Calculated properties

ZnGa5Al6 (space group C2/m)
functional: DFT-r2SCAN
width of hyperbolic range: 0.00 eV
mean interband ε2 from 800 to 2500 nm: 68

Zr$_{6}$CuAl (space group I4/mmm, #139)
functional: DFT-r2SCAN
width of hyperbolic range: 0.00 eV
mean interband ε2 from 800 to 2500 nm: 40

Sr$_{3}$ZnAl$_{3}$ (space group C2/m, #12)
functional: DFT-r2SCAN
width of hyperbolic range: 0.00 eV
mean interband ε2 from 800 to 2500 nm: 25

MgZr$_{2}$Pt (space group P4mm, #99)
functional: DFT-r2SCAN
width of hyperbolic range: 0.00 eV
mean interband ε2 from 800 to 2500 nm: 38

CaHfRh$_{2}$ (space group P4/mmm, #123)
functional: DFT-r2SCAN
width of hyperbolic range: 0.00 eV
mean interband ε2 from 800 to 2500 nm: 38

Mg3PdCu2 (space group P4/mmm)
functional: DFT-r2SCAN
width of hyperbolic range: 0.00 eV
mean interband ε2 from 800 to 2500 nm: 27

AgZn$_{2}$Al$_{3}$ (space group Cmc2$_{1}$, #36)
functional: DFT-r2SCAN
width of hyperbolic range: 0.00 eV
mean interband ε2 from 800 to 2500 nm: 55

Ni$_{5}$GaB (space group P4/mmm, #123)
functional: DFT-r2SCAN
width of hyperbolic range: 0.00 eV
mean interband ε2 from 800 to 2500 nm: 43